Computed values

According to PBEsol, the HfPd2Si2 (100) surface [I4/mmm] (film thickness 5.8 Å) has a work function φ of 4.64 eV.